DFT results

| crystal | system | theory | remark | result |
|---|---|---|---|---|
| iPrOH adsorbed on Si(100)-(2×1), with one F on each dimer atom | adsorbed without dissociation, 0.85/nm² | r2SCAN+rVV10 | - | E$_{def}$(surface) 0.07 eV; deformation energy of the adsorbate 0.03 eV; interaction energy (E$_{int}$) of the distorted fragments, adsorbate and surface -0.77 eV; E$_{ads}$,nl (nonlocal dispersion part of the adsorption energy) -0.24 eV |
| AlCl3 on Al/Rh-terminated RhAl(110) in the presence of preadsorbed PF3 (3.0 × 10¹⁴ cm⁻²) | supercell area of 1.01 nm² | r2SCAN+rVV10//rev-vdW-DF2 | the same calculation in rev-vdW-DF2 missed its lab check on clean surfaces | adsorption energy E$_{ads}$ (negative = bound) -2.17 eV |